DFT results

1. In3GaAl4P8 (space group P3m1), Ge substituting for Al (site 2 of 4), 1 in 12: PBEsol ΔE_sub 1.6 eV
2. monoclinic tungsten indium oxide WInO₄ (space group #14), fluorine substituting for oxygen (F_O) (2-fold site), 1 of 16 replaced: r2SCAN+D3(BJ)-ATM (remark: doubtful: it includes the strain energy of another functional's geometry) ΔE_sub 0.6 eV
3. monoclinic Ge3 Si7 Sn2 (space group #6), phosphorus substituting for germanium (P_Ge) (site 2 of 3), 1 of 6 replaced: LDA (remark: doubtful: it includes the strain energy of another functional's geometry) ΔE_sub 0.4 eV
4. hexagonal Ge3 O1 Y5 (space group #193), lanthanum substituting for yttrium (La_Y) (8-fold site), 1 of 20 replaced: PBEsol ΔE_sub 0.7 eV
5. Ga7P4Sb3 (space group Cm), As substituting for Sb (site 1 of 3), 1 in 9: MACE-MPA-0 (machine-learned potential) ΔE_sub -0.6 eV
6. hexagonal niobium molybdenum vanadium sulfide Nb₂MoVS₈ (space group #187), selenium substituting for sulfur (Se_S) (site 2 of 4), 1 of 24 replaced: MACE-MPA-0 (machine-learned potential) (remark: doubtful: it includes the strain energy of another functional's geometry) ΔE_sub 0.2 eV
7. orthorhombic Al1 As4 Ga5 P2 (space group #25), germanium substituting for gallium (Ge_Ga) (site 4 of 5), 1 of 10 replaced: TPSS (remark: doubtful: it includes the strain energy of another functional's geometry) ΔE_sub 1.5 eV
8. rhombohedral Al4 N1 P3 (space group #160), silicon substituting for phosphorus (Si_P) (site 3 of 3), 1 of 12 replaced: r2SCAN+rVV10 ΔE_sub 2.8 eV
9. orthorhombic SrHfO₃ (strontium hafnate) (space group #62), bismuth substituting for hafnium (Bi_Hf), 1 of 8 replaced: PET-OMat-S (machine-learned potential) ΔE_sub 8.6 eV
10. tetragonal barium platinum nitride BaPtN (space group #131), lead substituting for platinum (Pb_Pt), 1 of 8 replaced: HSE06 ΔE_sub 3.4 eV
11. B2 VRu, molybdenum substituting for ruthenium (Mo_Ru), 1 of 16 replaced: SevenNet-0 (machine-learned potential) ΔE_sub -0.3 eV
12. Pd12AuIn3 (space group P4/mmm), Ge substituting for In (site 2 of 2), 1 in 6: PET-MAD-S 1.6 (machine-learned potential) ΔE_sub 0.5 eV
13. monoclinic Mo1 O2 Rb2 S2 (space group #15), tungsten substituting for molybdenum (W_Mo), 1 of 4 replaced: HSE06 (remark: doubtful: two programs disagree under PBEsol) ΔE_sub -0.5 eV
14. monoclinic nickel bismuth fluoride NiBiF₅ (space group #15), chlorine substituting for fluorine (Cl_F) (site 1 of 3), 1 of 20 replaced: PBEsol (remark: not the ground state) ΔE_sub 2.0 eV
15. InGaSb2 (space group R3m), Cd substituting for In (site 2 of 2), 1 in 8: MACE-MPA-0 (machine-learned potential) ΔE_sub 0.2 eV
16. orthorhombic MgLa₂Zn₃Ga₄ intermetallic (space group #21), tin substituting for gallium (Sn_Ga) (site 2 of 3), 1 of 12 replaced: HSE06 ΔE_sub 0.2 eV
17. delafossite silver indium oxide (space group #166), vanadium substituting for indium, 1 of 7 replaced: r2SCAN+D3(BJ)-ATM ΔE_sub -1.7 eV
18. rock-salt scandium mononitride, molybdenum substituting for scandium (Mo_Sc), 1 of 16 replaced: r2SCAN-L ΔE_sub 3.4 eV
19. chalcopyrite-type ZGP, rhenium substituting for germanium (Re_Ge), 1 of 8 replaced: PBEsol (remark: doubtful) ΔE_sub 1.7 eV
20. monoclinic mercury zinc selenide HgZn₂Se₃ (space group #9), cadmium substituting for mercury (Cd_Hg), 1 of 6 replaced: r2SCAN ΔE_sub -1.0 eV
21. trigonal Cd2 Mg1 S1 Te2 (space group #156), mercury substituting for cadmium (Hg_Cd) (next to 3 S and 1 Te), 1 of 8 replaced: HSE06 (remark: doubtful: it includes the strain energy of another functional's geometry) ΔE_sub 0.9 eV
22. CaRuBN (space group P4/nmm), C substituting for N, 1 in 8: MACE-MPA-0 (machine-learned potential) ΔE_sub 3.1 eV
23. tetragonal tin silicide SnSi₇ (space group #121), gallium substituting for tin (Ga_Sn), 1 of 4 replaced: SevenNet-l3i5 (machine-learned potential) ΔE_sub -0.5 eV
24. orthorhombic IrCuIn₄ intermetallic (space group #69), silver substituting for copper (Ag_Cu), 1 of 4 replaced: HSE06 ΔE_sub 0.1 eV